DFT results

r²SCAN+SOC gives the (010) facet of TaPt2 [Immm] (9.8 Å thick) a surface formation energy of 3.09 J/m².
r²SCAN+SOC gives the (110) facet of cubic elpasolite Cs2KInCl6 (7.7 Å thick) (remark: doubtful: it includes the strain energy of another functional's geometry) a surface formation energy of 0.18 J/m².
HSE06 hybrid DFT gives the (010) surface of Mg6SSe5 [C2/m] (17.2 Å film) a surface formation energy of 0.74 J/m².
HSE06 hybrid DFT gives the (010) surface of Ca2Bi3 [C2/m] (9.0 Å film) (remark: doubtful: it includes the strain energy of another functional's geometry) a surface formation energy of 0.72 J/m².
r2SCAN meta-GGA gives the (100) facet of WPd3 [I4/mmm] (5.8 Å thick) a surface formation energy of 2.34 J/m².
rMS-RPBEl predicts that the (001) facet of MgRh4Se8 [F-43m] (10.4 Å thick) (remark: doubtful: it includes the strain energy of another functional's geometry) has a surface formation energy of 0.26 J/m².
HSE03 predicts that the (100) facet of Zr3FeCu [C2/m] (15.7 Å thick) (remark: doubtful: it includes the strain energy of another functional's geometry) has a surface formation energy of 1.76 J/m².
PET-MAD-S 1.6 (machine-learned potential) predicts that the (110) facet of MgY2 [P4/mmm] (7.8 Å thick) has a surface formation energy of 0.99 J/m².